formula  symmetry  system  functional  remark  κ_lat(200 K) [W/m·K]  κ_lat(400 K) [W/m·K]  κ_lat(600 K) [W/m·K]
4H-SiC  P6₃mc  Te incorporated on the C sublattice, 4H, C(k) site, neutral charge state, defect concentration 1×10²⁰ cm⁻³, directionally averaged  r²SCAN + T-matrix and Boltzmann transport  this method missed its lab check  200  107  77.5